loss of one Cl atom from adsorbed AlClF2 to the surface, forming AlF2* and Cl*, on Al-terminated Al3Ti(110) was studied in optB88-vdW//rev-vdW-DF2 (remark: the same calculation in rev-vdW-DF2 missed its lab check), where its E_a from the adsorbed reactant equals 0.45 eV and its transition-state energy referenced to the vapour-phase reactant equals -1.75 eV.
one Hf atom on a perfect, vacancy-free 1T-PtS2 ML sheet (freestanding) was studied in RPBE on r2SCAN+rVV10 geometries (remark: the same calculation in r2SCAN+rVV10 missed its lab check), where its E_bind at the most favourable binding site, free-atom reference, positive when bound equals 7.38 eV and its E_TS (through-sheet penetration, free atom = 0) equals -4.50 eV.
the gas-phase dissociative electron attachment e⁻ + WMe → W + CH3⁻ was studied in B2GP-PLYP-D3(BJ)//ωB97X-D3(BJ) (remark: not checked against measurements; a ground state's spin is unsure), where its reaction threshold energy from thermochemistry at 0 K equals 2.80 eV.
Vanadium (V, which isn't a vacancy) on Zn's site in wurtzite ZnO (P63mc) was studied in r2SCAN with HSE06 band edges (remark: a further charge may be stable; this method missed its lab check), where its highest thermodynamically stable charge state equals 3 e and its minimum stable charge state equals 0.00 e.
An O atom (bonded to 1 Ga and 2 Zn; to 1 In, 1 Ga and 2 Zn without the defect; 2.08 Å from the defect) at interstitial H (charge -1; as a hydroxyl; nearest metals Zn at 2.5 Å, Ga at 2.8 Å, In at 2.9 Å, Zn at 3.0 Å and Ga at 3.1 Å) in amorphous InGaZnO4 quenched at 270 K/ps was studied in LAK on r2SCAN geometries (remark: such values missed their lab check; a learned potential made the glass; metals trap two of the electrons, and in HSE06 such forms are almost never as stable as charge +1; includes a lasting rearrangement of the glass), where its ¹⁷O quadrupolar coupling constant C_Q equals -3.81 MHz.
Within LAK on r2SCAN geometries, a Zn atom (bonded to 4 O; 3.43 Å from the defect) (the lower in coupling of 2 such) at an O vacancy holding two H (charge 0; as two H on metals; the missing O was bonded to 3 In; nearest metals In at 2.0 Å, In at 2.3 Å, In at 2.8 Å, Zn at 3.5 Å and Zn at 3.6 Å) in amorphous InZnO_x (In/Zn = 1/5) (remark: such values missed their lab check; a learned potential made the glass) is found to have a ⁶⁷Zn NQCC (C_Q) of 30.3 MHz.
Within rev-vdW-DF2//r2SCAN+rVV10, the removal of one surface atom as SiF4(g) on (101)-oriented α-cristobalite SiO2 whose surface, originally holding 4.9 F/nm², has lost 2.5 O/nm² and gained 2 F for every O lost (cell area 1.63 nm²) (remark: not checked against measurements; an upper bound) is found to have an energy required for removal at the least strongly held site found, any ligands being taken from the surface of 5.79 eV.
the (101) surface of anatase TiO2, initially clean, following adsorption of 3.4 HF nm⁻² (cell area 1.16 nm²) was studied in r2SCAN+rVV10 (remark: a rebuilt layer, which a real surface needn't reach), where its mean net atomic charge (Bader) of added F with 1 Ti neighbors equals -0.63 e and its average F–Ti bond length of added F bonded to 1 Ti equals 1.787 Å.
Within HSE, O vacancy with added H near the amorphous HfO2/amorphous In2O3 interface (depth in a-HfO2 = 1.0 Å, relative to interface 1) (remark: one site in one model; a lower structure may be missing; the passivant doesn't stay bonded at the defect; a nearby site is lower; a lower state of another sort isn't counted; its depth differs with its charge; not checked against measurements) is found to have a H binding energy relative to interstitial H 5.4 Å into a-HfO2, positive if bound, E_F at the VBM of a-In2O3 of 0.19 eV, a binding energy versus interstitial H 5.4 Å into amorphous HfO2, positive if bound, E_F at the center of the a-In2O3 band gap of 0.19 eV and a binding energy versus interstitial H 5.4 Å into amorphous HfO2, positive if bound, n-type limit with E_F at the a-In2O3 CBM of 0.19 eV.
Within optB88-vdW//r2SCAN+rVV10, the reaction Mo(C6H6)2 → C12H11Mo* + H* (by C-H scission) at a full inhibitor layer of (dimethylamino)trimethylsilane (bound by SiMe3(NMe2) → SiC5H14N* + ½ H2; 2.0 per nm²) on bare (110) face of molybdenum (supercell area of 1.54 nm²) (remark: not checked against measurements; a structure isn't fully relaxed; an unconfirmed saddle; the inhibitors move aside, over an unknown barrier) is found to have a ΔE_TS (vs. separated reactants) of 0.54 eV and a change in transition-state energy on inhibition, inhibited minus uninhibited, most favourable site on each surface of 3.16 eV.
O-site Cl in amorphous In-Ga mixed oxide ([In]:[Ga] = 3:1) (charge +1, as a chloride ion, with Cl bonded to Ga at 2.29 Å, In at 2.67 Å, In at 2.75 Å) was studied in r²SCAN (remark: a learned potential made the glass), where its harmonic wavenumber of the highest localised defect vibration (host immobilised) equals 278 1/cm and its net Bader charge of that chlorine atom equals -0.62 e.
Within RPBE//rev-vdW-DF2, the reaction N2* → 2 N* on Si-terminated CoSi2(111) precovered with 16.1 Si per nm² (A = 1.12 nm²) (remark: the surface itself rearranges) is found to have an E_a from the adsorbed reactant of 2.52 eV, a transition-state energy referenced to the vapour-phase reactant of 2.57 eV and a change in apparent activation energy relative to the clean surface, both measured from the gas phase of -0.43 eV.
Within transition-state theory on rev-vdW-DF2//r2SCAN+rVV10, the reaction [C5H7O2]* + WCl5 → Cl* + [C5H7O2]WCl4* at a full inhibitor layer of acetylacetone (enol) (bound by Hacac + OH* → C5H7O2* + H2O; 3.6 per nm²), less one molecule per cell, on amorphous Al2O3 with 7.2 OH per 100 Å² of surface (lateral cell area 1.11 nm², under 10 Pa of gas) (remark: not checked against measurements; a surface atom is drawn up, over an unknown barrier; from a constrained structure, not a true saddle; includes a rearrangement of the surface; one patch of a glass that a learned potential made; the product can fall back, so it assumes a further step that takes 1 s; the slab has a lower form; with estimated vibrations) is found to have a log10 of the net rate per site in s⁻¹ at 250 °C, ignoring competing reactions of -4.4, a log10 of the net rate per site in s⁻¹ at 400 °C, ignoring competing reactions of -6.6 and a log10 of the net rate per site in s⁻¹ at 550 °C, ignoring competing reactions of -8.0.
Within r2SCAN on r2SCAN+rVV10 geometries, a C atom (bonded to H and 2 C; C-C 1.38 to 1.39 Å; one of 2 alike) of intact adsorbed pyridine on bare, unpassivated (10-10) AlN (surface coverage 1.08 nm⁻²) (remark: less sure, as electrons probably drifted into a level that the hole pulls down) is found to have a Bader charge on C in the core-hole state, including the charge of the hole of -1.24 e and a number of electrons gained by the adsorbate on core-hole formation from Bader analysis, which overestimates the charge transfer of 0.26.
Within r2SCAN+rVV10, hydroxylated rutile SnO2(110), with 4.7 terminal OH and 4.7 bridging OH per nm² (remark: a thin slab's edges, which may be those of its other face) is found to have an energy of the top of the valence band relative to the vacuum level of -7.49 eV and a CBM vs. vacuum of -5.21 eV.
N on O's site in beta-Ga2O3 (C2/m) (charge 0, spin 1/2, on the O site with 3 Ga at a mean 1.87 Å, about Cs symmetry, nucleus: N with 3 Ga at 1.88 to 1.96 Å, part of the defect and with the most spin) was studied in DD-PBE0 on HSE06 geometries, where its isotropic part of the nitrogen-14 hyperfine tensor equals 34.0 MHz, its ¹⁴N anisotropic hyperfine constant b (A∥ = a + 2b) equals 41.5 MHz, its ¹⁴N nuclear quadrupole coupling constant equals 4.28 MHz and its N↑ − N↓ in the atom's Voronoi cell equals 0.889 electrons.
A Ti atom (bonded to 4 Br, and to 3 Cu of the surface) of intact adsorbed TiBr4 on adsorbate-free Cu (111) facet (surface coverage 1.14 nm⁻²) was studied in PBEsol ΔSCF on r2SCAN+rVV10 geometries (remark: its lab check passed, but had no case like this; its calibration, in a metal, may not carry over; less sure for a transition metal in a compound), where its Ti 2p3/2 core-level binding energy relative to E_F (calibrated against one experimental peak) equals 454.79 eV.
an isolated neutral Si–Ir atom pair (energies in the center-of-mass system, classical scattering by the repulsive branch of the lowest state identified) was studied in scalar-relativistic r2SCAN (remark: not checked against measurements), where its momentum-transport cross section for collisions at 100 eV equals 3.85 Å², its momentum-transport cross section for collisions at 300 eV equals 2.44 Å², its momentum-transport cross section for collisions at 1000 eV equals 1.29 Å² and its momentum-transport cross section for collisions at 3000 eV equals 0.656 Å².
Within optB88-vdW//rev-vdW-DF2, the H-transfer step from adsorbed CCHCH2CCCH2CH2CHO to the Ir(211) surface, CCHCH2CCCH2CH2CHO* → CCHCH2CCCH2CH2CO* + H* (remark: the same calculation in rev-vdW-DF2 missed its lab check) is found to have an E_a from the adsorbed reactant of 0.50 eV.
W_3 supported on β-Si3N4 (10-10) with 4.5 NH2 per nm² and 4.5 NH per nm² (no chemical reaction with the support) was studied in rev-vdW-DF2 (remark: the same calculation in r2SCAN+rVV10 missed its lab check; may include a change of the surface itself; rests on an intact structure that is metastable against reacting with the surface; the flat form isn't level), where its energy of the heaped or upright form less the flat-lying form equals -0.67 eV.
Within r2SCAN+rVV10, acetone adsorbed on amorphous HfO2 with 6.7 OH per nm² (molecularly adsorbed at 0.84 per nm²) (remark: one small patch, and a learned potential made the glass; a bond of the surface opens) is found to have a Bader charge on the adsorbate (net, positive for electron loss) of -0.13 e and a shift in the local vacuum level above the surface upon adsorption of 0.15 eV.
The reaction PH3(g) → PH2* + H* (dissociative adsorption) at the two atoms of one dimer (bare Si and bare Si) on otherwise H-covered Si(001)-2×1 (2.36 nm² cell) was studied in transition-state theory on RPBE//r2SCAN+rVV10 (remark: r2SCAN+rVV10 missed its lab check on barriers), where its common logarithm of the barrier-crossing frequency per free site, in s⁻¹, from the gas at 1 Torr and 400 °C equals 2.0, its common logarithm of the barrier-crossing frequency per free site, in s⁻¹, from the gas at 1 Torr and 600 °C equals 2.1, its common logarithm of the barrier-crossing frequency per free site, in s⁻¹, from the gas at 1 Torr and 800 °C equals 2.3, its common logarithm of the barrier-crossing frequency per free site, in s⁻¹, from the gas at 1 Torr and 1000 °C equals 2.4, its lg(k/s⁻¹), adsorbed state → TS, at 400 °C equals 8.8 and its lg(k/s⁻¹), adsorbed state → TS, at 600 °C equals 9.7.
Within B2GP-PLYP-D3(BJ)//ωB97X-D3(BJ), gaseous NbI4⁻ (triplet, anion of: niobium tetraiodide) (remark: the singlet is spin-contaminated, so the true gap is probably about twice this) is found to have a singlet–triplet electronic energy gap (E_S − E_T) of 0.35 eV.
Within r²SCAN, a Ga atom (bonded to 4 O; 3.65 Å from the defect) at interstitial H (charge +1; as a hydroxyl; nearest metals Zn at 2.5 Å, Zn at 2.5 Å, In at 2.7 Å, Ga at 2.9 Å and Zn at 3.0 Å) in non-crystalline In–Ga–Zn oxide with [In]:[Ga]:[Zn] = 1:3:6 (remark: not checked against measurements; a learned potential made the glass; the structure isn't a minimum in HSE06; without the cell's charged background, about 0.2 eV higher per unit of positive charge; with the core hole its sign may differ) is found to have an initial-state contribution to the Ga 1s binding energy shift from the average over Ga atoms in the defect-free film of -0.10 eV and an initial-state Ga 1s core-level shift (CLS) from the same atom's binding energy in the pristine structure of -0.01 eV.